First-principles data

compound; space group; case; method; remark; result
manganese tetraboride; No. 58; +2.25% uniaxial strain along [100], other dimensions held; PBEsol+DMFT; -; "largest lasting moment of a d shell in the paramagnet 0.428 μB; largest instantaneous moment of a d shell 1.800 μB; mass enhancement of the quasiparticles 1.748"
LaY₂In₃Se₆; No. 12; C2/m order with 56% unlike pairs; HSE06; -; "density 5.262 g/cm³; mean distance to the nearest neighbour 2.958 Å; lattice constant a 15.70 Å; lattice constant b 12.64 Å; lattice constant c 7.311 Å; β of the conventional cell 99.07 °"
DyZnSi; No. 187; -; HISS; -; theoretical band gap 0.00 eV
ScPd₂Cd; No. 225; -; r2SCAN; -; formation energy -0.75 eV per atom
CsBiSe₂; No. 160; -; B3PW91; -; theoretical smallest direct gap 2.371 eV
Ag9Zn; P4/m; -; SevenNet-0 (machine-learned potential); -; bulk modulus 88 GPa
C₁₁H₁₂FIN₄O₃; No. 1; at 1 GPa; vdW-DF3-opt1; -; electron effective mass 1.77 electron masses
Ni₂Te; No. 63; -; r2SCAN-L; doubtful: it includes the strain energy of another functional's geometry; formation energy -0.08 eV per atom